Simulation summary

formula	symmetry	system	functional	remark	result
ABC-type thermal ALD of Ru on Ru(10-11) with CpRu(CO)2Et (A), O3 (B) and H2 (C)	-	doses: 10 Pa for 2 s then 100 Pa for 10 s then 100 Pa for 10 s, with 5 s purges	a mean-field microkinetic model on r²SCAN+rVV10//rev-vdW-DF2 (worse than guessing on published processes)	this model missed its lab check; the model has no sink for the precursor's carbon, so any that stays limits growth; no sign that the precursor is stable; saturation is unsure, as dense layers rebuild the surface	highest temperature of the ALD window (scanned from 50 to 400 °C) 400 °C
cubic Y2O3	Ia-3	Al on Y's site, on the Y site with 6 O neighbours at a mean 2.28 Å, net spin 2 μB at charge +2 and 1 μB at charge +1	HISS	the host also self-traps holes; such barriers missed their lab check, and real ones can be far lower	classical capture barrier from the configuration-coordinate curves (hole capture at charge +1) 0.01 eV; Marcus capture barrier (hole capture at charge +1) 0.01 eV
(111) rs-MgO/rs-ZnO SL	-	1/1 cation-layer stacking, stress-free, R-3m symmetry, apc ≤ bpc ≤ cpc	DFT-PBEsol	the same calculation in PBEsol on the r2SCAN+rVV10 structure missed its lab check	optical permittivity along a 4.03; optical permittivity along b 4.03; optical permittivity along c 4.03
gallium mononitride	-	Li_i–Zn_Ga, charge 0, atom: Zn with 4 N at 1.93 to 2.11 Å and 1 Li at 2.24 Å, part of the defect	HSE06 ΔSCF on r²SCAN geometries	such values missed their lab check, which had only other elements	core-level Zn 2p binding-energy shift (relative to Zn on Ga's site at charge -1) 0.81 eV
bare Mo(110)	-	S atom (bonded to C, and to 2 Mo of the surface) of intact adsorbed COS, coverage 0.89 per nm²	RPBE ΔSCF on r²SCAN+rVV10 geometries	its lab check passed, but had no case like this; partly dissociated, with a bond stretched by over 18%; at best metastable, as a reacted form is lower	core-level S 2p3/2 binding energy (from the Fermi level, calibrated to one measured line) 161.99 eV
cobalt disilicide	Fm-3m	one added atom of tin, on a Si site, having kicked out the Si atom	DFT-r2SCAN	-	distance from the Sn defect atom to the nearest Si site of the perfect lattice 0.05 Å
WC	P-6m2	Ge migration by the vacancy mechanism, on W's site, paired with a vacancy of W	DFT-r2SCAN	not checked against measurements; activation energies built on it missed their lab check	migration barrier (within the (001) plane) 3.47 eV; upper bound on the migration barrier (in all three dimensions) 4.35 eV; top of the highest hop in which the guest moves (above the lowest guest-vacancy pair) 0.49 eV
solid Zr(C9H15N2Si)4 (C9H15N2Si has SMILES Cc1cc[n-]c(=N[Si](C)(C)C)c1)	-	molecular crystal, SG P-1, 4 f.u./primitive cell	rev-vdW-DF2	-	mean Zr-N bond length 2.303 Å; shortest intermolecular C-H contact 2.69 Å; shortest intermolecular H-H contact 2.15 Å; shortest intermolecular Si-H contact 3.40 Å
Cl interstitial in amorphous In-Ga-Zn-O (In:Ga:Zn = 5:1:6)	-	site-averaged	DD-PBE0	a learned potential made the glass; not checked against measurements; a lower hop is often missed; one hop doesn't show how mobile it is	lowest single-hop barrier (charge -1, Cl moves to another place) 1.58 eV
MoS2 in the monolayer limit	-	one impact of a neutral 25 eV Kr atom, normal incidence, impact line 1.44 Å from one top S atom and 1.89 Å from another top S atom, slab at 0 K, at peak force on the projectile	DFT-r2SCAN	not checked against measurements; one trajectory, not a mean	potential energy (relative to the slab at rest and the projectile far away) 9.88 eV
intermediate in the aqueous cleavage of the Si-O bond of Si(NH2)(OH)2-OSiH3 (a cluster model of silicon oxynitride) by F⁻ with NH4⁺	-	3 further explicit waters, etchant at 1 mol/L, its parts already together, associative path; at this point: adduct	ωB97M-V/SMD//B3LYP-D4	-	Si-O Wiberg bond order (bond to the leaving group) 0.52; intrinsic atomic orbital charge on the central Si 1.86 e; intrinsic atomic orbital charge on the leaving O -1.03 e; Si-F Wiberg bond order (new bond) 0.46
(100) LiF surface	-	ligand transfer F* + NbCl5 → Cl* + NbFCl4, which hands Cl to a top Li atom (originally bonded to 5 F), 1.18 nm² surface cell	HSE06-D3(BJ)//r²SCAN+rVV10	not checked against measurements	adsorption energy before reaction (negative if bound) -1.58 eV; reaction energy (from the separated reactants to the separated products) -0.04 eV; reaction energy (from the separated reactants to the adsorbed products, before desorption) -1.37 eV; desorption energy of the gaseous product 1.33 eV